Computed values

crystal	system	method	remark	result
amorphous Si3N4 surface with 4.3 F atoms and 4.3 NH groups per nm²	reaction N-H* + RuCp2 → N-Ru(C5H5)* + CpH (RuCp2 = bis(cyclopentadienyl)ruthenium), 1.16 nm² cell	r2SCAN+rVV10	one patch of a glass that a learned potential made; the slab has a lower form	H-C distance at the transition state (a bond that the reaction forms) 1.33 Å; Ru-N distance at the transition state (a bond that the reaction forms) 2.17 Å; N-H distance at the transition state (a bond that the reaction breaks) 1.38 Å; Ru-C distance at the transition state (a bond that the reaction breaks, shortest of 5) 2.27 Å; Ru-C distance at the transition state (a bond that the reaction breaks, longest of 5) 3.06 Å; lower bound on the transition state's imaginary frequency 1165 cm-1
a-Ta2O5 (4.7 OH/nm²) bearing O-MoH(C5H5)2* formed by O-H* + Cp2MoH2 → O-MoH(C5H5)2* + H2	H2 adsorbed, 1.27 nm² cell	transition-state theory on optB88-vdW//r2SCAN+rVV10	not checked against measurements; one patch of a glass that a learned potential made; the precursor's own reaction is doubtful; the slab has a lower form	log10 of the rate constant of molecular desorption in s⁻¹ (150 °C) 12.9; log10 of the rate constant of molecular desorption in s⁻¹ (250 °C) 12.9; log10 of the rate constant of molecular desorption in s⁻¹ (350 °C) 12.9; log10 of the rate constant of molecular desorption in s⁻¹ (450 °C) 12.8
bare Cu(111) slab	reaction Hf(MeCp)2Me2 → C14H19Hf* + H* (by C-H scission; Hf(MeCp)2Me2 = dimethylbis(methylcyclopentadienyl)hafnium) at a full inhibitor layer of butanethiol (bound by BuSH → C4H9S* + ½ H2; 6.1 per nm²), 1.48 nm² cell, gas at 10 Pa	transition-state theory on rev-vdW-DF2//r2SCAN+rVV10	not checked against measurements; a surface atom is drawn up, over an unknown barrier; from a constrained structure, not a true saddle; the final products' energy is unknown; with estimated vibrations	log10 of the net rate per site in s⁻¹, ignoring competing reactions (150 °C) -42.4; log10 of the net rate per site in s⁻¹, ignoring competing reactions (250 °C) -34.4; log10 of the net rate per site in s⁻¹, ignoring competing reactions (350 °C) -29.0
methyl-functionalized amorphous SiO2 (model of SiOCH) with 2.8 Si-CH3/nm² and 1.4 OH/nm²	reaction O-H* + Ru(acac)3 → O-Ru(acac)2* + Hacac (Ru(acac)3 = tris(acetylacetonato)ruthenium) at a full inhibitor layer of (dimethylamino)trimethylsilane (bound by SiMe3(NMe2) + H* → SiC3H9* + C2H7N; 0.7 per nm²), 1.45 nm² cell, gas at 10 Pa	transition-state theory on optB88-vdW//r2SCAN+rVV10	not checked against measurements; an unconfirmed saddle; crowded by its periodic images; one patch of a glass that a learned potential made; the separated products may be too high; the slab may have a lower form; with estimated vibrations	log10 of the net rate per site in s⁻¹, ignoring competing reactions (150 °C) -12.4; log10 of the net rate per site in s⁻¹, ignoring competing reactions (250 °C) -8.4; log10 of the net rate per site in s⁻¹, ignoring competing reactions (350 °C) -7.0
F-terminated amorphous HfO2 (6.7 F nm⁻²)	MoCl5 adsorbed, 1.19 nm² cell	r2SCAN+rVV10	one patch of a glass that a learned potential made; the slab has a lower form	change in the cell's dipole moment on adsorption (positive if its positive end points outward) 0.28 e Å; zero-point correction to the adsorption energy 0.03 eV; harmonic entropy of adsorption (250 °C, 1 bar) -190 J/(mol K)
Si0.5Ge0.5(100)-(2×1) with the dangling bond of each dimer atom saturated by one H	reaction Ge-H* + MoCl5 → Ge-MoCl4* + HCl, 1.22 nm² cell, gas at 10 Pa	transition-state theory on r2SCAN+rVV10	this method missed its lab check on sticking probabilities; one random arrangement of the alloy	Arrhenius activation energy of the reaction from the adsorbed state (250 °C) 0.52 eV; log10 of the prefactor of the reaction from the adsorbed state in s⁻¹ (250 °C) 12.4; log10 of the rate constant of the reaction from the adsorbed state in s⁻¹ (250 °C) 7.4; log10 of the reverse rate constant in s⁻¹ (250 °C) 8.5; log10 of the reaction probability per collision (250 °C) -2.1
bare W(110) slab	reaction MoCl5 → MoCl4* + Cl* at a full inhibitor layer of phenol (bound by phenol → C6H5O* + ½ H2; 2.7 per nm²), less one molecule per cell,, 1.48 nm² cell	r2SCAN+rVV10	not checked against measurements	transition-state energy (relative to the separated reactants) -4.46 eV; activation barrier (from the adsorbed state) 0.13 eV; shift of the transition-state energy by the inhibitor (inhibited less uninhibited surface, each at its best site) 2.30 eV; reaction energy (from the separated reactants to the adsorbed products) -5.34 eV
Ru(0001) surface covered by disordered RuO2 with 3.8 OH/nm² (Ru native-oxide model)	reaction Ru(chd)(CO)3 → C9H7O3Ru* + H* (by C-H scission; Ru(chd)(CO)3 = tricarbonyl(1,3-cyclohexadiene)ruthenium), 1.57 nm² cell, gas at 10 Pa	transition-state theory on rev-vdW-DF2//r2SCAN+rVV10	this method missed its lab check on sticking probabilities; a by-product's leaving isn't counted; a lower, reacted state exists; its electronic state is in doubt; one patch of a glass that a learned potential made; the product can fall back, so it assumes a further step that takes 1 s; with estimated vibrations	log10 of the net rate per site in s⁻¹, ignoring competing reactions (150 °C) -5.8; log10 of the net rate per site in s⁻¹, ignoring competing reactions (250 °C) -5.5; log10 of the net rate per site in s⁻¹, ignoring competing reactions (350 °C) -7.0; log10 of the net rate per site in s⁻¹, ignoring competing reactions (450 °C) -8.2